## TlCrCl3 in C2/c
r2SCAN+U+rVV10 results
current spin polarization along the optimal direction: 0.0 %
largest altermagnetic band splitting: 0.00 eV
mean altermagnetic spin-splitting energy ⟨ΔE⟩: 0.000 eV
energy of the lowest non-altermagnetic order relative to the lowest altermagnetic order: -0.2 meV per magnetic atom

## vaterite LuBO3 in C2/c
G₀W₀@r2SCAN results
offset of the lowest direct bandgap above the fundamental bandgap in one-shot GW before excitonic corrections: 0.10 eV

## TbSbTe in P4/nmm
DFT-PBE results
density: 7.93 g/cm³
decomposition energy (negative if stable): -66 meV atom⁻¹
D(EF): 0.25 per eV per atom

## Gd4Pt3Sb2 in Amm2
DFT-PBE results
atomic volume: 24.5 Å³/atom

## PbLuCuS3 in Cmcm
DD-r2SCANH with spin-orbit coupling results
DD-r2SCANH minimum direct gap minus fundamental gap: 0.46 eV

## ZrTiAs in P4/nmm
DFT-r2SCAN results
E_f: -1.09 eV per atom

## Zr4SnB2Te in P-6m2
DFT-r2SCAN results
E_f: -0.79 eV per atom

## ThURh6 in Fm-3m
DFT-PBE results
theoretical bandgap energy: 0.00 eV